First-principles data

DFT-r2SCAN run on amorphous In-Ga-Zn oxide (In:Ga:Zn = 2:2:1), O atom (bonded to 1 In and 2 Ga at 1.81 to 2.07 Å), defect-free, quenched sample 8 (remark: such values missed their lab check; a learned potential made the glass) finished: ¹⁷O quadrupole coupling constant (C_Q) = 5.49 MHz, quadrupolar asymmetry = 0.41
rev-vdW-DF2 with HSE06 band edges run on C40 moly disilicide, Si-site Sb (Sb_Si), chemical potentials referenced to the elemental phases (remark: an unsure finite-size correction; not checked against measurements) finished: formation energy ΔEf with the Fermi level at the center of the bandgap = 3.10 eV, lowest-formation-energy charge state at midgap = 1 e
B2GP-PLYP-D3(BJ)//ωB97X-D3(BJ) run on gas-phase RuOCl fragmenting into RuCl and atomic oxygen (remark: not checked against measurements; a ground state's spin is unsure) finished: bond dissociation energy D_0 = 4.87 eV
DFT-r2SCAN run on amorphous InGaZnO_x (In/Ga/Zn molar ratio 1/3/6), O atom (bonded to 1 Ga and 2 Zn; 2.64 Å from the defect) at interstitial H (charge -1; as H on metal; nearest metals Ga at 1.6 Å, Zn at 1.9 Å, Zn at 2.6 Å, Ga at 2.7 Å and Ga at 3.1 Å) (remark: not checked against measurements; a learned potential made the glass; usually not the lowest form at this charge; without the cell's charged background, about 0.2 eV higher per unit of positive charge; with the core hole its sign may differ) finished: ΔEB(O 1s, initial state) with respect to the pristine-film O average = -0.21 eV, initial-state O 1s core-level binding energy shift relative to the same atom in the defect-free structure = -0.12 eV
DFT-r2SCAN run on Ti segregated to the Σ11 (113)[11̄0] symmetric tilt GB in face-centred cubic Rh, occupying Rh lattice sites, 1.19 solutes per nm² finished: smallest distance between an titanium atom and any rhodium atom = 2.46 angstrom, Q_Bader of solute Ti = 1.54 e, segregation-induced normal expansion of the grain boundary, relative to the undecorated boundary = 0.00 angstrom
r2SCAN ΔSCF on r2SCAN+rVV10 geometries run on TiN(111) with a mixed O/OH termination (O:OH = 2:1) filling all sites of the next N layer, Hf atom (in Cl3Hf; bonded to 3 Cl, and to 3 O of the surface) of the adsorbed product of the step O-H* + HfCl4 → O-HfCl3* + HCl, adsorption density 1.08 nm⁻² (remark: not checked against measurements; an idealized termination; the product may have lower forms; less sure for a transition metal in a compound) finished: hafnium 4f7/2 core-electron binding energy shift (ΔCEBE) from Hf bonded to 4 Cl in gaseous HfCl₄, after addition of the work function of the surface without adsorbate = -3.98 eV, initial-state contribution to ΔCEBE(Hf 4f7/2) w.r.t. Hf bonded to 4 Cl in an isolated HfCl₄ molecule, with the work function φ of the adsorbate-free slab added = -1.83 eV, core-hole screening part of ΔEB(Hf 4f7/2) relative to Hf coordinated by 4 Cl in HfCl₄(g), with the adsorbate-free work function Φ added = -2.15 eV
DFT-HSE06 run on alpha-aluminium oxide [R3̄c], N-C pair (N_O–C_Al), charge +1, spin 1/2, about C1 symmetry, nucleus: Al with 5 O at 1.84 to 1.97 Å and 1 N at 2.05 Å, 2.05 Å from the atom with the most spin (remark: this charge is never the stable one; the isotropic part lacks core polarization) finished: ²⁷Al principal hyperfine constant Aii (smallest in magnitude) = -10.1 MHz, aluminum-27 A-tensor principal value ranked second by magnitude = -14.0 MHz, largest-magnitude principal value of the ²⁷Al hyperfine tensor = -14.1 MHz
RPBE//rev-vdW-DF2 run on dissociation of adsorbed SiH₃I into adsorbed SiH₃ and an adsorbed I atom on Si-terminated IrSi(011) (axes b < a < c) (remark: the saddle has no imaginary mode on a rigid slab; it probably has a faster way to split; the saddle is mainly another motion than the bond's breaking) finished: transition-state energy referenced to the vapour-phase reactant = 0.24 eV
DFT-r2SCAN run on polar orthorhombic (Pca21) Hf0.5Zr0.5O2 with Ni on 9.38% of the cation sites and compensating vacancies on 4.69% of the O sites, stress-free, one quasi-random Zr15Hf14Ni3O61 cell finished: mean strain-clamped static permittivity, electronic plus ionic = 23.4, static dielectric tensor component ε11 at fixed strain, with 1 along the long axis a = 19.8, εb at fixed strain (static) = 24.3, static dielectric constant parallel to the polarization axis c at constant strain = 26.2
DFT-r2SCAN run on amorphous InGaZnO4 (cooled at 3 K/ps), O atom (bonded to 2 In and 2 Ga; to 1 In, 2 Ga and 1 Zn without the defect; 2.46 Å from the defect) at interstitial H (charge -1; as H on metal; nearest metals Zn at 1.7 Å, Ga at 1.8 Å, Ga at 3.0 Å, Zn at 3.3 Å and Ga at 3.3 Å) (remark: not checked against measurements; a learned potential made the glass; usually not the lowest form at this charge; includes a lasting rearrangement of the glass; without the cell's charged background, about 0.2 eV higher per unit of positive charge; with the core hole its sign may differ) finished: ΔEB(O 1s, initial state) with respect to the pristine-film O average = -0.53 eV, initial-state O 1s core-level binding energy shift relative to the same atom in the defect-free structure = -0.50 eV
r2SCAN ΔSCF on r2SCAN+rVV10 geometries run on hydroxylated monoclinic HfO2(-111), with 2.3 terminal OH and 2.3 bridging OH per nm², S atom (bonded to 3 O and C) of intact adsorbed MeSO3H, coverage 0.76 per nm² (remark: not checked against measurements; at best metastable, as a reacted form is lower) finished: chemical shift ΔEb of the S 2p3/2 core level relative to S with 3 O and one C as bonded neighbours in an isolated CH3SO3H molecule = 0.26 eV, initial-state part of the S 2p3/2 shift (relative to S bonded to 3 O and C in gaseous MeSO3H) = 1.71 eV, final-state (screening) part of the S 2p3/2 shift (relative to S bonded to 3 O and C in gaseous MeSO3H) = -1.45 eV
ωB97M-V//ωB97X-D3(BJ) run on the gas-phase ion-pair formation e⁻ + In(allyl)2 → In(allyl)⁺ + allyl⁻ + e⁻ (remark: not checked against measurements) finished: minimum energy thermochemically required for the reaction at 0 K = 6.71 eV
DFT-r2SCAN run on C dangling bond (backed by three C, a C on a Si site of the top layer) with P in place of the C near the interface of SiO2 on the polar faces of 4H-SiC (model 4), 4H-SiC(0001) Si-face/SiO₂, interface no. 1, 1.1 Å on the semiconductor side (remark: one site in one model; one charge is only metastable; the same calculation in HSE06 missed its lab check) finished: +2/+1 trap level above the valence band edge of 4H-SiC = -0.51 eV
HSE06-D3(BJ)//r2SCAN+rVV10 run on amorphous SiO2 with 4.1 OH per nm², reaction O-H* + SiH2(NHtBu)2 → O-SiH(NHtBu)2* + H2 (first ligand exchange), 1.45 nm² cell (remark: one patch of a glass that a learned potential made) finished: post-reaction slab LUMO (vs. vacuum, any volatile product removed) = -1.42 eV
harmonic transition-state theory on r2SCAN+rVV10//rev-vdW-DF2 run on surface step RhF* -> Rh* + F* on MnP-type RhSi (011), Si-terminated, in the b < a < c axis setting (remark: the same calculation in rev-vdW-DF2 missed its lab check on barriers) finished: log10 of the reverse rate coefficient in s⁻¹ per surface site at 300 °C, for unit coverages of the reacting species = 3.2
detailed balance with unit sticking on RPBE//rev-vdW-DF2 run on ScBr₃–ScSi(010) adsorption system (scandium/silicon surface termination, Miller indices in the c < a < b setting) (remark: the same calculation in rev-vdW-DF2 missed its lab check on binding energies; the program warned about an electronic state) finished: log₁₀ of the desorption rate coefficient in s⁻¹ at 200 °C = -11.7, log₁₀ of the desorption rate coefficient in s⁻¹ at 300 °C = -6.6, log₁₀ of the desorption rate coefficient in s⁻¹ at 400 °C = -3.1